First-principles data

Crystal & Case & Method & Remark & Result \\
\hline
polar orthorhombic (Pca21) HfO$_{2}$ with Ba on 6.25% of the cation sites and W on 6.25% of the cation sites & zero stress, single Hf$_{28}$Ba$_{2}$W$_{2}$O$_{64}$ SQS, single domain, axis 1 ∥ long axis, axis 3 ∥ P (fluorite reference) & PBEsol & not checked against measurements & d33,f (clamped film, along c) -5.16 pm/V \\
nitrogen-doped polar orthorhombic HfO$_{2}$ (space group Pca2_1), N on 3.12% of anion sites, compensating V_O on 1.56% of O sites & (001) layer strained 0% along both in-plane axes, Hf$_{32}$O$_{61}$N$_{2}$ cell, single ferroelectric domain, long axis labeled 1, polarized along axis 3 relative to the fluorite structure & r2SCAN & not checked against measurements & effective thin-film piezoelectric coefficient d$_{33}$,f (substrate-clamped, along the surface normal) -2.35 pm/V \\